First-principles data

[r²SCAN ΔSCF on r²SCAN+rVV10 geometries] amorphous SiO2 with 4.1 Si-CH3 per nm², C atom (in a molecule with no bond to the surface; bonded to H, 2 C and Hf; one of 8 alike) of intact adsorbed Hf(MeCp)2Me(OMe), coverage 0.69 per nm² (remark: not checked against measurements; one small patch, and a learned potential made the glass): core-level C 1s binding-energy shift (relative to C bonded to H, 2 C and Hf in gaseous Hf(MeCp)2Me(OMe), 1.42, 1.42 and 2.50 Å from its heavy neighbours) = -0.92 eV, initial-state part of the C 1s shift (relative to C bonded to H, 2 C and Hf in gaseous Hf(MeCp)2Me(OMe), 1.42, 1.42 and 2.50 Å from its heavy neighbours) = -0.25 eV, final-state (screening) part of the C 1s shift (relative to C bonded to H, 2 C and Hf in gaseous Hf(MeCp)2Me(OMe), 1.42, 1.42 and 2.50 Å from its heavy neighbours) = -0.67 eV